Computed values

crystal & space group & case & method & remark & result & lab value \\
\hline
MgHg4Se2Te3 & R3m & - & r2SCAN meta-GGA & without LO-TO splitting & highest phonon wavenumber at q = 0 (without LO–TO splitting) 260 cm-1 & - \\
Mg3 S1 Se1 Te1 & Imm2, no. 44 & - & DFT (PBEsol) & - & G$_{Hill}$ 14.00 GPa; modulus of elasticity (Hill average) 38.11 GPa; Poisson's ratio from the Hill-averaged bulk and shear moduli 0.362; aggregate compressional wave velocity V$_{P}$ 4.498 km s⁻¹; transverse wave speed c$_{T}$ in a polycrystalline solid 2.094 km s⁻¹ & - \\
Al3 Ga2 P2 Sb3 & R3m, no. 160 & under 6 GPa & SOGGA & - & volume per atom 23.2 Å³ per atom & - \\
Sn3GeSi2 & Imm2 & - & HSE06 hybrid DFT & without LO-TO splitting & highest phonon wavenumber at q = 0 (without LO–TO splitting) 360 cm-1 & - \\
KNa2ZnH5 & Immm & -0.5% biaxial strain in the (001) plane & PBEsol+D3 & - & volume per atom 12.1 Å³ per atom & - \\
Ba1 Mg1 Se4 Ti1 & P4/nbm, no. 125 & - & HSE06 hybrid DFT & - & computed band-gap energy 2.86 eV & - \\
argon & Pm$\bar{3}$n, no. 223 & - & HSE06+BSE & - & lowest direct exciton binding energy 2.496 eV; excitation energy of the lowest-lying bright excitonic state 7.473 eV; refractive index at 589 nm including excitonic effects 1.362 & Ar (solid, Fm-3m): exciton binding energy = 2.36 eV (depends on the exciton model applied), refractive index = 1.29 (at 488 nm, 60 K) \\
CuAlBr4 & I-4 & - & DFT-LDA & - & E$_{f}$ -1.17 eV/atom & - \\
Cl1 Co1 Cs2 F5 & I4mm, no. 107 & - & r2SCAN meta-GGA & doubtful: the run may have ended in a false, metastable or unconverged electronic or spin state & harmonic mean of the directional hole effective masses 2.410 m₀; max. Γ phonon freq. (computed cell) 528.9 cm-1; maximum spin magnetic moment on a single atom 3.396 Bohr magnetons & - \\
BaCuSi & P-6m2 & - & SG4 & - & volume per atom 24.1 Å³ per atom & - \\
ordered Si$_{0.5}$Sn$_{0.25}$Ge$_{0.25}$ & Fmm2, no. 42 & - & GFN1-xTB (tight binding) & - & max. Γ phonon freq. (computed cell) 468.3 cm-1 & - \\
ordered Mg$_{0.5}$Zn$_{0.5}$Se & P$\bar{4}$m2, no. 115 & (1,1) superlattice & DFT (PBEsol) & - & orientation-averaged phonon thermal conductivity at 300 K 12.64 W m-1 K-1; κ$_{L}$ (⊥ c, 300 K) 13.48 W m-1 K-1; c-axis lattice thermal conductivity at 300 K 10.98 W m-1 K-1; directionally averaged lattice thermal conductivity at 300 K without isotope scattering 13.26 W m-1 K-1 & - \\